trigonal Ca2CN2H2 (space group P-3m1); r²SCAN; E_f: -0.9 eV per atom
monoclinic ordered Hf0.5Ti0.5S1.5Se0.5 (space group Cm); LDA (remark: doubtful: it includes the strain energy of another functional's geometry); E_f: -1.6 eV per atom
HfTiNbGa (space group P4mm), on the lattice of HfTiNbSn; r²SCAN; C13: 69.07 GPa; C33: 133.2 GPa; C44: 52.64 GPa; Poisson's ratio (Voigt–Reuss–Hill average): 0.323; polycrystalline longitudinal sound velocity: 4.024 km/s; shear sound speed (polycrystalline): 2.059 km/s
tetragonal Ti2NbAl (space group P4/mmm), using the Ti2MoAl cell parameters; PBEsol; calculated band gap E_g: 0.0 eV